crystal & symmetry & system & method & remark & density of states within about 0.4 eV of the Fermi level [states/eV per atom] \\
\hline
cubic LiMg$_2$Ga & No. 225 & Li-site In (In$_{\mathrm{Li}}$), 1 in 8 & PBE & doubtful: the k-mesh, or the interpolation on it, may be too coarse & 0.246 \\